With r2SCAN+rVV10, we obtain for VNi2Zn (P4/mmm, No. 123) a heat of formation of -0.2 eV atom⁻¹.

With HSE, we obtain for Au5Ag6In3 (P3m1, No. 156) a heat of formation of 0.0 eV atom⁻¹.

With GGA-PBEsol, we obtain for MnFe4Co6Ge (Imm2, No. 44) a heat of formation of -0.1 eV atom⁻¹.

Calculations on a sheet of WMoSeTe3 (Pmn21) (1 layer) with DFT-LDA (remark: doubtful: it includes the strain energy of another functional's geometry) yield a heat of formation of -0.3 eV atom⁻¹.

With HSE, we obtain for Sr8Te3SeH8 (C2/m) a heat of formation of -1.1 eV atom⁻¹.

Calculations on Pt2PdSi4 (R-3m, No. 166) with HSE (remark: doubtful: it includes the strain energy of another functional's geometry) yield a heat of formation of -0.6 eV atom⁻¹.

Calculations on Ag2HgSiOSe3 (Cm, No. 8) with HSE yield a heat of formation of -0.6 eV atom⁻¹.

With GGA-PBEsol, we obtain for Ga2Al3Sb4P (Cm) a heat of formation of -0.2 eV atom⁻¹.

With MACE-MPA-0 (machine-learned potential), we obtain for PtNiCuRu (Imm2) a heat of formation of 0.1 eV atom⁻¹.

With r²SCAN, we obtain for Ru2Ni3Al5 (Cmmm) a heat of formation of -0.7 eV atom⁻¹.

With PET-OMat-S+D3(BJ) (machine-learned potential), we obtain for As4TeS5 (Cm, No. 8) a heat of formation of -0.2 eV atom⁻¹.

Calculations on a nanosheet of CaCdI4 (C2/m, No. 12) (1 monolayer) with r2SCAN+D3(BJ) yield a heat of formation of -1.5 eV atom⁻¹.

When CoSe (P63/mmc) is measured, the formation enthalpy is -14.6 kcal/mol (298 K). With rMS-RPBEl, we obtain for CoSe (R-3m, No. 166) (remark: doubtful: it includes the strain energy of another functional's geometry) a heat of formation of -0.1 eV atom⁻¹.

Calculations on Rh2Co (P-3m1, No. 164) with r2SCAN+rVV10 yield a heat of formation of 0.0 eV atom⁻¹.

With SevenNet-0 (machine-learned potential), we obtain for HfTiPd4O12 (C2/m, No. 12) a heat of formation of -1.2 eV atom⁻¹.

Calculations on ZrPtGe (Pnma, No. 62) with HSE (remark: doubtful: it includes the strain energy of another functional's geometry) yield a heat of formation of -1.2 eV atom⁻¹.

With GAM, we obtain for W4Ni9 (R-3m, No. 166) (remark: doubtful: it includes the strain energy of another functional's geometry) a heat of formation of 0.1 eV atom⁻¹.

Calculations on MnFe2F8 (I-42m, No. 121) with HSE (remark: not the ground state) yield a heat of formation of -2.7 eV atom⁻¹.

When AgNCS (C2/c) is measured, the formation enthalpy is 0.228 eV/atom. With r²SCAN, we obtain for AgNCS (P21/m) (remark: doubtful: it includes the strain energy of another functional's geometry) a heat of formation of 0.2 eV atom⁻¹.

With r²SCAN, we obtain for CsSnBiI6 (P-31c, No. 163) (remark: doubtful: it includes the strain energy of another functional's geometry) a heat of formation of -1.0 eV atom⁻¹.

Calculations on Ga4Al3InAs6Sb2 (Cm, No. 8) with PBEsol+D3(BJ) (remark: doubtful: it includes the strain energy of another functional's geometry) yield a heat of formation of -0.2 eV atom⁻¹.

With rMS-RPBEl, we obtain for La2PdPtGa4Al8 (I4/mmm, No. 139) (remark: doubtful: the cell isn't fully relaxed) a heat of formation of -0.7 eV atom⁻¹.

Calculations on LiBaBi (P4/nmm, No. 129) with DFT-LDA (remark: doubtful: it includes the strain energy of another functional's geometry) yield a heat of formation of -0.9 eV atom⁻¹.

With GGA-PBEsol, we obtain for LaRu2Sb2 (I4/mmm, No. 139) a heat of formation of -0.5 eV atom⁻¹.

Calculations on Ba5Se3STe (Imm2, No. 44) with DFT-LDA (remark: doubtful: it includes the strain energy of another functional's geometry) yield a heat of formation of -2.2 eV atom⁻¹.

With GGA-PBEsol, we obtain for Ta3Nb4Co6 (R-3m, No. 166) a heat of formation of -0.3 eV atom⁻¹.

With HSE, we obtain for RbYIn2I6 (R3, No. 146) a heat of formation of -1.3 eV atom⁻¹.

Calculations on Nb2CuZn3 (P6_3/mmc, No. 194) with MACE-MPA-0 (machine-learned potential) yield a heat of formation of -0.1 eV atom⁻¹.

With SevenNet-l3i5 (machine-learned potential), we obtain for NiSn6Bi (C2/m, No. 12) a heat of formation of 0.0 eV atom⁻¹.

Calculations on BaAlP2O8 (P-3m1) with r2SCAN+D4 yield a heat of formation of -2.8 eV atom⁻¹.

Calculations on Ru2Rh3Pt2 (C2/m, No. 12) with BEEF-vdW yield a heat of formation of 0.0 eV atom⁻¹.

Calculations on SrAuIn (Pnma) with GGA-PBEsol yield a heat of formation of -0.7 eV atom⁻¹.